{"formula": "CaPtCd", "sg": "P-62m", "case": "wavelength: 633, thickness: 10", "xc": "r²SCAN", "b*": 15, "C*": 15, "solar absorptance of a flat surface [%]": 38, "T_vis (daylight, 10 nm thick film) [%]": 36, "width of the photon-energy interval showing hyperbolic behaviour [eV]": 0.00, "polarised reflectance contrast ΔR at 633 nm [points]": 18}
{"formula": "MnH3AsO6", "sg": "P63", "xc": "r²SCAN", "formation energy from the elements [eV per atom]": -1.3}
{"formula": "SrCdS2", "sg": "R-3m", "xc": "r²SCAN", "computed minimum direct band gap [eV]": 2.74}
{"formula": "Nb6MoPd", "sg": "R-3m", "xc": "r²SCAN+rVV10", "solar absorptance of a flat surface [%]": 29, "−ε1/ε2 at 633 nm": 0.48, "reflectance (633 nm) [%]": 69, "T_vis (daylight, 10 nm thick film) [%]": 17, "polarised reflectance contrast ΔR at 633 nm [points]": 2, "imaginary part of the interband dielectric function averaged over 800–2500 nm": 70.5}